According to r²SCAN+rVV10, sphalerite-structure AlN:(Li,P) with 16.7 at.% Li and 16.7 at.% P relative to all cations (zero stress, one Al32Li8P8N48 special quasirandom structure (SQS)) has an average Bader charge per Al atom of 2.49 e, an average Bader charge per P atom of 3.45 e, an average Bader charge per Li atom of 0.87 e and an average Bader charge per N atom of -2.38 e.
According to r²SCAN+rVV10, AlN:In,Y (8.33 and 8.33 cat%, respectively), layered hexagonal structure with the layers fixed flat (zero stress, one Al40In4Y4N48 special quasirandom structure (SQS)) has an average Bader charge per Al atom of 2.51 e, an average Bader charge per In atom of 1.64 e, an average Bader charge per Y atom of 1.96 e and an average Bader charge per N atom of -2.39 e.
At the r²SCAN+rVV10 level, sphalerite-structure AlN:(Ga,Y) with 16.7 at.% Ga and 16.7 at.% Y relative to all cations (zero stress, one Al32Ga8Y8N48 special quasirandom structure (SQS)) shows an average Bader charge per Al atom of 2.48 e, an average Bader charge per Y atom of 1.96 e, an average Bader charge per Ga atom of 1.59 e and an average Bader charge per N atom of -2.25 e.
According to r²SCAN+rVV10, monoclinic P21/c HfO2 co-doped with Al (6.25%) and Mo (3.12%) on the cation sublattice (zero stress, one Hf29Al2MoO64 special quasirandom structure (SQS)) has an average Bader charge per Al atom of 2.60 e, an average Bader charge per Hf atom of 2.72 e, an average Bader charge per Mo atom of 2.85 e and an average Bader charge per O atom of -1.36 e.
According to r²SCAN+rVV10, rock salt AlN with As on 8.33% of the anion sites (fully relaxed Al48N44As4 supercell) has an average Bader charge per Al atom of 2.51 e, an average Bader charge per N atom of -2.53 e and an average Bader charge per As atom of -2.34 e.
According to r²SCAN+rVV10, polar orthorhombic (Pca21) HfO2 with Al on 12.5% of the cation sites and compensating vacancies on 3.12% of the O sites (in-plane lattice fixed to the polar phase's (111) plane at -2% biaxial strain, most stable orientation of this phase, one Hf28Al4O62 special quasirandom structure) has an average Bader charge per Al atom of 2.59 e, an average Bader charge per Hf atom of 2.72 e and an average Bader charge per O atom of -1.39 e.
According to r²SCAN+rVV10, wurtzite AlN co-doped with Ca (8.33% of cation sites) and Zr (8.33% of cation sites) ((0001) film, biaxial strain ε = -2%, one quasi-random cation arrangement in an Al40Ca4Zr4N48 cell) has an average Bader charge per Al atom of 2.50 e.
According to r²SCAN+rVV10, AlN:Li,Si (8.33 and 16.7 cat%, respectively), layered hexagonal structure with the layers fixed flat (zero stress, one Al36Si8Li4N48 special quasirandom structure (SQS)) has an average Bader charge per Al atom of 2.53 e, an average Bader charge per Si atom of 3.16 e, an average Bader charge per Li atom of 0.87 e and an average Bader charge per N atom of -2.50 e.
At the r²SCAN+rVV10 level, wurtzite AlN co-doped with Ga (4.17% of cation sites) and Gd (4.17% of cation sites) (zero stress, one Al44Ga2Gd2N48 special quasirandom structure (SQS)) shows an average Bader charge per Al atom of 2.50 e, an average Bader charge per Ga atom of 1.64 e, an average Bader charge per Gd atom of 1.87 e and an average Bader charge per N atom of -2.44 e.
At the r²SCAN+rVV10 level, NaCl-type AlN with 25% Zn and 25% Sn substitution on the cation sublattice (zero stress, one Al24Zn12Sn12N48 special quasirandom structure (SQS)) shows an average Bader charge per Al atom of 2.52 e, an average Bader charge per Sn atom of 2.23 e, an average Bader charge per Zn atom of 1.19 e and an average Bader charge per N atom of -2.12 e.
According to r²SCAN+rVV10, t-phase (P42/nmc) ZrO2 containing 6.25 at.% Al on a cation basis and compensating V_O on 1.56% of the O sites, with Al successively filling adjacent cation planes parallel to (001) of the polar phase (fully relaxed Zr30Al2O63 supercell) has an average Bader charge per Al atom of 2.59 e, an average Bader charge per Zr atom of 2.69 e and an average Bader charge per O atom of -1.36 e.
At the r²SCAN+rVV10 level, AlN:Mg,Ti (8.33 and 8.33 cat%, respectively), layered hexagonal structure with the layers fixed flat (lattice-matched in plane to wurtzite (0001), biaxially strained by -1%, one SQS supercell (Al40Mg4Ti4N48)) shows an average Bader charge per Al atom of 2.52 e, an average Bader charge per Mg atom of 1.69 e, an average Bader charge per Ti atom of 2.04 e and an average Bader charge per N atom of -2.42 e.
At the r²SCAN+rVV10 level, monoclinic P21/c HfO2 co-doped with Al (12.5%) and Mo (6.25%) on the cation sublattice (zero stress, one Hf26Al4Mo2O64 special quasirandom structure (SQS)) shows an average Bader charge per Al atom of 2.59 e, an average Bader charge per Hf atom of 2.72 e, an average Bader charge per Mo atom of 2.84 e and an average Bader charge per O atom of -1.36 e.